| Crystal | Space group | System | Theory | Remark | Result |
|---|---|---|---|---|---|
| α-quartz SiO2 | P3221, No. 154 | (Ga_Si + K_i) complex, ground-state configuration in each charge state | DD-r2SCAN | the supercell may bias an open shell's anisotropy; depends on the cell's size; not checked against measurements | lowest eigenvalue of the elastic dipole tensor in charge state +1, with the Fermi level at the VBM (positive for lattice expansion) 1.9 eV; intermediate principal double-force moment of the defect (elastic dipole, positive = expansive), charge +1, Fermi level at the top of the valence band 10.0 eV; largest elastic dipole eigenvalue at charge +1, Fermi energy at the valence-band maximum (positive if the lattice expands) 16.8 eV |
| monoclinic HfO2 | P21/c, No. 14 | point defect W_i, total spin moment of 1 μB in the -1 charge state and 0 μB in the -2 charge state | HISS | the host also self-traps holes; such values missed their lab check | Eem for hole capture at q = -2 (vertical, if radiative) 5.05 eV |
| zinc-blende GaAs | F-43m | N on As's site next to Se on As's site, charge 0, spin 1/2, about Cs symmetry, nucleus: Ga with 1 N at 2.07 Å and 3 As at 2.49 to 2.50 Å, 3.29 Å from the atom with the most spin | HSE06 | this charge is never the stable one; the cell is far too small for this state | Voronoi spin population of the atom 0.036 electrons; local s-channel spin population (PAW-sphere projection) 0.010 electrons; atomic p spin population ρp (PAW sphere) 0.013 electrons; Nd↑ − Nd↓ in the atom's PAW sphere 0.001 electrons |
| B-doped Σ11(332)[1-10] symmetric tilt grain boundary in bcc W | - | solute in interstitial positions, 4.25 per nm² of boundary area | r2SCAN + Landauer transport | this method missed its lab check on pure metals' clean boundaries; the functionals differ widely on the added resistance; may not be converged | additional specific resistance due to the solute 0.040 fΩ m²; specific resistance (resistance × area) 1.78 fΩ m²; mean reflection coefficient for electrons 59.9 %; specific Landauer conductance (per unit area) 0.3363 ×10¹⁵ S/m² |
| amorphous InGaZnO4 with a surface OH density of 6.9 nm⁻² | - | band of the rock of CH3 bonded to N (the 2nd highest in wavenumber of 4 such; one mode per cell) at the reacting site before the step O-H* + O-SiMe2(NMe2)* → (O)2SiMe2* + HNMe2 (earlier: SiMe2(NMe2)2 binds at O-H and loses NMe2 as HNMe2), 1.2 nm² surface cell | r2SCAN+rVV10 | not checked against measurements; one small patch, and a learned potential made the glass | out-of-plane IR intensity per cell 2.2 km/mol |
| HCOOH* → HCOO* + H* on Ir(211) already carrying 1.8 × 10¹⁴ CH2CHCH2/cm² | - | supercell area of 1.09 nm² | optB88-vdW//rev-vdW-DF2 | not checked against measurements | ΔEr (each adsorbed species calculated separately) -1.16 eV |
| SiCl4 adsorbed on Si-terminated Mo3Si(110) precovered with 8.9 Si per nm² | - | 1.35 nm² cell | rev-vdW-DF2 | this method missed its lab check on clean surfaces | energy of adsorption (negative = exothermic) -0.49 eV; adsorption energy difference from the bare surface (positive if weaker) -0.05 eV |
| Hg substituting for Al at the Σ9 (221)[1-10] symmetric tilt grain boundary in fcc Al | - | one Hg atom per 0.48 nm² of boundary, pulled along its normal at 0 K with the lateral lattice held, 80-site bicrystal 5.6 Å across at its narrowest with boundaries 14 Å apart | RPBE | not checked against measurements; usually a few % past an instability | theoretical tensile strength (peak normal stress) 6.2 GPa |